Simulation summary

Crystal & System & Theory & Remark & (0/-1) charge transition level above the VBM of 4H-SiC [eV] \\
\hline
C dangling bond (backed by three C, a C on a Si site of the top layer) with added O near the interface of SiO2 on the polar faces of 4H-SiC (model 4) & 1.1 Å inside 4H-SiC from interface 1, SiO$_{2}$/4H-SiC on the (0001) Si face & r2SCAN meta-GGA & one site in one model; a lower structure may be missing; the defect moves or rebonds away from this site; its depth differs with its charge; the same calculation in HSE06 missed its lab check & 1.38 \\